When the (102) surface plane of tetragonal Ca₅Si₃ (No. 140) is calculated with PBEsol, the γ_surf is 0.8 J/m².